Calculated properties

Within r2SCAN, from the optical spectrum, epsilon-Cu<sub>15</sub>Si<sub>4</sub> is found to have a Drude plasma energy ħω_p of 4.22 eV. monoclinic Sc<sub>3</sub>Rh<sub>7</sub>P<sub>4</sub> in C2/m, monoclinic was studied in r2SCAN+rVV10, from the optical spectrum, where its Drude plasma energy ħω_p equals 2.91 eV. Within r2SCAN, from the optical spectrum, orthorhombic LuMoSi in Pnma, orthorhombic is found to have a Drude plasma energy ħω_p of 2.91 eV. orthorhombic Rh<sub>5</sub>Ge<sub>3</sub> in Pbam, orthorhombic was studied in r2SCAN, from the optical spectrum, where its Drude plasma energy ħω_p equals 2.55 eV. cubic Ta<sub>3</sub>W<sub>5</sub> in Im-3m, cubic was studied in r2SCAN, from the optical spectrum, where its Drude plasma energy ħω_p equals 7.30 eV. Within r2SCAN, from the optical spectrum, monoclinic Pd<sub>5</sub>Se<sub>4</sub> in P2<sub>1</sub>/c, monoclinic is found to have a Drude plasma energy ħω_p of 2.78 eV. Within r2SCAN, from the optical spectrum, Zr4Cd2O in C2/m is found to have a Drude plasma energy ħω_p of 2.82 eV. Y6SbP4 in Cmcm was studied in r2SCAN, from the optical spectrum, where its Drude plasma energy ħω_p equals 2.45 eV.